DFT results

cobalt lithium germanide Co2LiGe in P4/mmm by HSEsol → calculated electronic band gap 0.00 eV
sodium silver indium telluride NaAgIn2Te4 in I-42m, (1 0 0)-oriented surface, slab thickness = 16.0 Å by HISS → calculated electronic band gap 1.19 eV